Computed values

* bare (100) face of TiN, tricarbonyl(trimethylenemethane)ruthenium adsorbed on a full inhibitor layer of CF3COOH (bound by CF3COOH → C2O2F3* + ½ H2; 5.6 per nm²), less one molecule per cell,, simulation cell cross-section 1.78 nm²: r²SCAN+rVV10 (remark: its electronic state is in doubt) shortest hydrogen–fluorine distance, from the molecule to an inhibitor 2.31 Å, height of the precursor Ru atom above the topmost heavy atom of the undisturbed layer 1.8 Å, net QTAIM (Bader) charge of the adsorbed species 0.03 e